## trigonal Cu2Al3 in P-3m1, trigonal, freestanding 0.2 nm thick membrane with (11-20) surface orientation, made, 1 atomic layer, 300 K, current along [0001]
PBEsol on rescaled r2SCAN geometries results
remark: not checked against measurements
ballistic Landauer conductance per unit width at μ − EF = -0.2 eV: 3.90 G₀/nm
ballistic Landauer conductance per unit width at μ − EF = -0.1 eV: 3.87 G₀/nm
ballistic Landauer conductance per unit width at μ − EF = +0.1 eV: 3.12 G₀/nm
ballistic Landauer conductance per unit width at μ − EF = +0.2 eV: 2.39 G₀/nm

## cubic AuAl2 in Fm-3m, cubic, freestanding 0.69 nm thick membrane with (111) surface orientation, made, 6 atomic layers, both faces Al-terminated and cut 0.87 Å above the next Au layer, 300 K, current along [10-1]
r²SCAN results
remark: not checked against measurements
ballistic Landauer conductance per unit width at μ − EF = -0.2 eV: 6.77 G₀/nm
ballistic Landauer conductance per unit width at μ − EF = -0.1 eV: 6.23 G₀/nm
ballistic Landauer conductance per unit width at μ − EF = +0.1 eV: 7.80 G₀/nm
ballistic Landauer conductance per unit width at μ − EF = +0.2 eV: 6.83 G₀/nm

## hexagonal MoP in P-6m2, hexagonal, freestanding 0.65 nm thick membrane with (11-20) surface orientation, made, 4 atomic layers, with 5.6 H atoms/nm² adsorbed in an ordered layer on the top face, 300 K, current along [0001]
PBEsol on rescaled r2SCAN geometries results
remark: not checked against measurements; functionals differ widely on its moments
ballistic Landauer conductance per unit width at μ − EF = -0.2 eV: 5.61 G₀/nm
ballistic Landauer conductance per unit width at μ − EF = -0.1 eV: 5.97 G₀/nm
ballistic Landauer conductance per unit width at μ − EF = +0.1 eV: 4.65 G₀/nm
ballistic Landauer conductance per unit width at μ − EF = +0.2 eV: 5.79 G₀/nm

## cubic HfN in Fm-3m, cubic, freestanding 1.17 nm thick membrane with (111) surface orientation, made, 9 atomic layers, both faces Hf-terminated, 300 K, current along [10-1]
PBEsol on rescaled r2SCAN geometries results
remark: not checked against measurements; functionals differ widely on its moments; another spin state competes
ballistic Landauer conductance per unit width at μ − EF = -0.2 eV: 11.5 G₀/nm
ballistic Landauer conductance per unit width at μ − EF = -0.1 eV: 12.9 G₀/nm
ballistic Landauer conductance per unit width at μ − EF = +0.1 eV: 12.6 G₀/nm
ballistic Landauer conductance per unit width at μ − EF = +0.2 eV: 11.3 G₀/nm

## hexagonal Re in P6_3/mmc, hexagonal, freestanding 0.45 nm thick membrane with (0001) surface orientation, made, 2 atomic layers, 300 K, current along [11-20]
PBEsol on rescaled r2SCAN geometries results
remark: not checked against measurements
ballistic Landauer conductance per unit width at μ − EF = -0.2 eV: 7.44 G₀/nm
ballistic Landauer conductance per unit width at μ − EF = -0.1 eV: 7.69 G₀/nm
ballistic Landauer conductance per unit width at μ − EF = +0.1 eV: 9.09 G₀/nm
ballistic Landauer conductance per unit width at μ − EF = +0.2 eV: 8.45 G₀/nm

## tetragonal CuAl2 in I4/mcm, tetragonal, freestanding 3.11 nm thick membrane with (110) surface orientation, made, 29 atomic layers, both faces Al-terminated and cut 1.35 Å above the next Al layer, with 4.9 F atoms/nm² adsorbed in an ordered layer on the top face, 300 K, current along [1-1-1]
PBEsol on rescaled r2SCAN geometries results
remark: not checked against measurements
ballistic Landauer conductance per unit width at μ − EF = -0.2 eV: 26.7 G₀/nm
ballistic Landauer conductance per unit width at μ − EF = -0.1 eV: 27.6 G₀/nm
ballistic Landauer conductance per unit width at μ − EF = +0.1 eV: 28.4 G₀/nm
ballistic Landauer conductance per unit width at μ − EF = +0.2 eV: 26.9 G₀/nm

## orthorhombic TiSi2 in Fddd, orthorhombic, freestanding 1.24 nm thick membrane with (111) surface orientation, made, with a the shortest axis and c the longest, 20 atomic layers, both faces Si-terminated and cut 0.28 Å above the next Si layer, with 4.4 N atoms/nm² adsorbed in an ordered layer on the top face, 300 K, current along [10-1]
PBEsol on rescaled r2SCAN geometries results
remark: not checked against measurements
ballistic Landauer conductance per unit width at μ − EF = -0.2 eV: 6.10 G₀/nm
ballistic Landauer conductance per unit width at μ − EF = -0.1 eV: 6.20 G₀/nm
ballistic Landauer conductance per unit width at μ − EF = +0.1 eV: 5.04 G₀/nm
ballistic Landauer conductance per unit width at μ − EF = +0.2 eV: 4.56 G₀/nm

## tetragonal Al3Zr in I4/mmm, tetragonal, freestanding 3.66 nm thick membrane with (001) surface orientation, made, D023 structure, 25 atomic layers, both faces Al-terminated and cut 2.14 Å above the next Al/Zr layer, 300 K, current along [110]
PBEsol on rescaled r2SCAN geometries results
remark: not checked against measurements
ballistic Landauer conductance per unit width at μ − EF = -0.2 eV: 19.2 G₀/nm
ballistic Landauer conductance per unit width at μ − EF = -0.1 eV: 20.0 G₀/nm
ballistic Landauer conductance per unit width at μ − EF = +0.1 eV: 21.5 G₀/nm
ballistic Landauer conductance per unit width at μ − EF = +0.2 eV: 23.7 G₀/nm

## cubic TaC in Fm-3m, cubic, freestanding 1.74 nm thick membrane with (110) surface orientation, made, 11 atomic layers, 300 K, current along [1-10]
RPBE on rescaled r2SCAN geometries results
remark: not checked against measurements
ballistic Landauer conductance per unit width at μ − EF = -0.2 eV: 15.8 G₀/nm
ballistic Landauer conductance per unit width at μ − EF = -0.1 eV: 15.6 G₀/nm
ballistic Landauer conductance per unit width at μ − EF = +0.1 eV: 15.3 G₀/nm
ballistic Landauer conductance per unit width at μ − EF = +0.2 eV: 14.7 G₀/nm

## cubic CoSi in P2_13, cubic, freestanding 1.1 nm thick membrane with (100) surface orientation, made, 20 atomic layers, both faces Co/Si-terminated and cut 0.87 Å above the next Co/Si layer, with 5.2 Cl atoms/nm² adsorbed in an ordered layer on the top face, 300 K, current along the more conductive in-plane <100> axis
PBEsol + non-self-consistent spin-orbit coupling on rescaled r2SCAN geometries results
remark: not checked against measurements; functionals differ widely on its moments
width-normalised Sharvin conductance GSh/W: 3.70 G₀/nm
G_ballistic/A: 0.261 ×10¹⁵ S/m²
ballistic conductance per unit area relative to bulk: 3.52
σ/σ_bulk (same constant τ): 2.48
ballistic conductance ratio G/G_clean (same crystallographic direction): 0.742